Computed values

[DFT (PBE)] HfWTaC3 (P-3m1), at 15 GPa: electronic density of states near the Fermi level (within about 0.4 eV) = 0.314 states/eV per atom
[r2SCAN meta-GGA] GePtS2Se2 (P3m1): electronic density of states near the Fermi level (within about 0.4 eV) = 0.135 states/eV per atom
[PBE+D3(BJ)] Pt4ZrSe10 (P-3m1): electronic density of states near the Fermi level (within about 0.4 eV) = 0.225 states/eV per atom
[r2SCAN meta-GGA] Ti3MoAl8 (Amm2), ε_[100] = +1.5%, uniaxial: electronic density of states near the Fermi level (within about 0.4 eV) = 0.499 states/eV per atom, strain energy = 1.753 meV/atom, σ_uniaxial (tensile > 0) = 2.516 GPa